Compound & Symmetry & System & Method & Remark & Result \\
\hline
HfO2 & Pca21 & F on O's site next to interstitial H, charge -2, at a 3-fold site of O, C1 symmetry, local vibrational mode: the highest of 3 & r2SCAN meta-GGA & - & vibrational frequency in the harmonic approximation 1731 1/cm; harmonic vibrational frequency (96-site supercell, single k-point) 1743 1/cm; wavenumber ν̃ in the harmonic approximation for ²H on the defect's H site 1233 1/cm \\
β-Si$_{3}$N$_{4}$(0001) with 6.0 NH$_{2}$/nm² and 6.0 NH/nm² & - & band of the antisymmetric N-H stretch of weakly hydrogen-bonded NH2 bonded to Si (one mode per cell) at the reacting site before the step N-HfCl(NH2)2* + NH3 → N-Hf(NH2)3* + HCl (earlier: HfCl4 binds at N-H and loses Cl as HCl, then NH3 replaces the grafted group's Cl with NH2, releasing HCl (twice)), cell area 1.5 nm² & rev-vdW-DF2 & such values missed their lab check in r2SCAN+rVV10 & vibrational frequency in the harmonic approximation 3485 1/cm \\
(101)-oriented alpha-cristobalite SiO$_{2}$ with 4.9 Q3 Si-OH surface sites per nm² & - & band of the Hf-O stretch of OH bonded to Hf (mixed with the motion of the slab's own bonds; the highest in wavenumber of 3 such; one mode per cell) at the reacting site before the step Hf-O-H* + SiH(NMe2)3 → Hf-O-SiH(NMe2)2* + HNMe2 (earlier: HfCl4 binds at O-H and loses Cl as HCl, then H2O replaces the grafted group's Cl with OH, releasing HCl (three times)), cell area 1.6 nm² & rev-vdW-DF2 & such values missed their lab check in r2SCAN+rVV10; less sure, as it couples to atoms that were held & vibrational frequency in the harmonic approximation 685 1/cm \\
bare Si(100), with buckled dimers (p(2×2)) & - & band of the Si-Cl stretch of Cl bonded to Si (2 modes per cell) at the reacting site after the step HfCl3* → HfCl2* + Cl* (earlier: HfCl4 dissociates at its bond to Cl), 1.2 nm² cell & rev-vdW-DF2 & the product may have lower forms & harmonic freq. (intensity-weighted avg.) 493 1/cm \\
clean Mo(110) surface & - & band of the bend of CH bonded to two C and three Mo (mixed with the bend of CH bonded to two C and two Mo; bend of CH bonded to two C, Mo and Pt; the highest in wavenumber of 4 such; 4 modes per cell) at the reacting site after the step Pt(MeCp)Me3 → Pt(MeCp)Me2* + Me*, cell area 1.1 nm² & r2SCAN+rVV10 & such values missed their lab check in r2SCAN+rVV10; other bonds also changed, which the equation doesn't show; the product may have lower forms & harmonic freq. (intensity-weighted avg.) 1170 1/cm; ν̃_harm with H replaced by ²H 1008 1/cm \\
amorphous InGaZnO$_{4}$ with 6.9 OH/nm² & - & band of the O-H stretch of OH bonded to Ga and In (one mode per cell) at the reacting site after the step O-H* + AlMe3 → O-AlMe2* + CH4, cell area 1.2 nm² & r2SCAN+rVV10 & such values missed their lab check in r2SCAN+rVV10; one small patch, and a learned potential made the glass; the product may have lower forms & vibrational frequency in the harmonic approximation 3807 1/cm; anharmonic wavenumber ν̃_anh (Morse approximation) 3621 1/cm; ν̃_harm with H replaced by ²H 2772 1/cm \\
zinc-blende GaSb & F-43m & O substitutional on Sb (O$_{\mathrm{Sb}}$), charge +1, C3v symmetry, local vibrational mode: the highest of 3, 2-fold degenerate & HSE06 at r2SCAN's lattice & - & harmonic vibrational frequency (64-site supercell, single k-point) 366 1/cm \\
hydroxylated wurtzite ZnO(0001), with 5.6 bridging OH per nm² & - & band of the bend of OH bonded to Hf and Zn (the higher in wavenumber of 2 such; one mode per cell) at the reacting site after the step O-H* + HfCl4 → O-HfCl3* + HCl, 1.1 nm² cell & r2SCAN+rVV10 & such values missed their lab check in r2SCAN+rVV10; the slab has an unscreened polarization field; the product may have lower forms & vibrational frequency in the harmonic approximation 1301 1/cm; ν̃_harm with H replaced by ²H 942 1/cm \\
zinc-blende GaAs & - & B substitutional on Ga neighboring an O substitutional on As (B$_{\mathrm{Ga}}$–O$_{\mathrm{As}}$), charge +1, Cs symmetry, local vibrational mode: the 4th highest of 4 & r2SCAN meta-GGA & the structure may be metastable in r2SCAN & vibrational frequency in the harmonic approximation 370 1/cm; harmonic wavenumber after ¹⁶O → ¹⁸O isotopic substitution of the defect's oxygen 364 1/cm; ω$_{harm}$ (defect B: ¹¹B → ¹⁰B) 379 1/cm \\
α-Al$_{2}$O$_{3}$(0001) (hydroxylated, bridging OH: 15.3 nm⁻²) & - & band of the Al-O stretch of OH bonded to two Al (one mode per cell) at the reacting site after the step O-HfCl3* + H2O → O-HfCl2(OH)* + HCl (earlier: HfCl4 binds at O-H and loses Cl as HCl), cell area 1.4 nm² & rev-vdW-DF2 & such values missed their lab check in r2SCAN+rVV10; the product may have lower forms; less sure, as it couples to atoms that were held & vibrational frequency in the harmonic approximation 684 1/cm \\
4H-SiC & P63mc & S on C's site next to Si on C's site, 4H polytype, charge 0, C1 symmetry, local vibrational mode: the highest of 3, in a phonon gap & HSE06 at r2SCAN's lattice & its lab check passed, but had no case like this & vibrational frequency in the harmonic approximation 687 1/cm \\
wurtzite GaN & P63mc & B on Ga's site next to interstitial N, charge +3, Cs symmetry, local vibrational mode: the 6th highest of 13 & r2SCAN meta-GGA & may lie within the host's longitudinal optical band & vibrational frequency in the harmonic approximation 755 1/cm; ω$_{harm}$ (defect B: ¹¹B → ¹⁰B) 756 1/cm; harmonic LVM frequency for ¹⁵N instead of ¹⁴N at one nitrogen located 1.45 Å from the defect boron 751 1/cm \\
zinc-blende GaP & - & Mg substitutional on Ga neighboring a N substitutional on P (Mg$_{\mathrm{Ga}}$–N$_{\mathrm{P}}$), charge -1, C3v symmetry, local vibrational mode: the 2nd highest of 3, mainly a stretch of Mg-N & RPBE at r2SCAN's lattice & - & harmonic vibrational frequency (64-site supercell, single k-point) 509 1/cm \\
clean Rh(111) surface & - & band of the antisymmetric C-H stretch of CH3 bonded to three Rh (2 modes per cell) at the reacting site after the step InMe3 → InMe2* + Me*, cell area 1.0 nm² & DFT (PBEsol) & such values missed their lab check in r2SCAN+rVV10; the product may have lower forms & harmonic freq. (intensity-weighted avg.) 2682 1/cm \\
clean Ir(111) surface & - & band of the rock of CH3 bonded to C (the 3rd highest in wavenumber of 3 such; 4 modes per cell) at the reacting site before the step ZnEt* → Zn* + Et* (earlier: ZnEt2 dissociates at its bond to Et), cell area 1.0 nm² & rev-vdW-DF2 & such values missed their lab check in r2SCAN+rVV10 & harmonic freq. (intensity-weighted avg.) 916 1/cm \\
cubic Y2O3 & Ia-3 & Si on Y's site next to interstitial H, charge +2, C1 symmetry, local vibrational mode: the 2nd highest of 7, a bend or wag of H across its bond to O & RPBE at r2SCAN's lattice & - & vibrational frequency in the harmonic approximation 946 1/cm \\